r²SCAN predicts that VCr₂Pt₉ [P4/mmm, no. 123] has an average Bader charge of V of 1.43 e, an average Bader charge of Cr of 1.18 e and an average Bader charge of Pt of -0.42 e.

r2SCAN+U predicts that MnSiF6 [P21/c] has an average Bader charge of Mn of 1.72 e, an average Bader charge of Si of 3.42 e and an average Bader charge of F of -0.86 e.